{"formula": "wurtzite GaN", "sg": "P63mc", "case": "Fe on Ga's site next to interstitial H, charge 0, spin 2, about Cs symmetry, nucleus: Ga with 4 N at 1.92 to 1.96 Å, 3.4 Å from the atom with the most spin", "xc": "HSE", "remark": "the isotropic part lacks core polarization", "⁶⁹Ga principal hyperfine coupling constant (smallest in magnitude) [MHz]": 10.5, "⁶⁹Ga principal hyperfine coupling constant (second largest in magnitude) [MHz]": 10.8, "largest-magnitude principal value of the ⁶⁹Ga hyperfine tensor [MHz]": 14.0}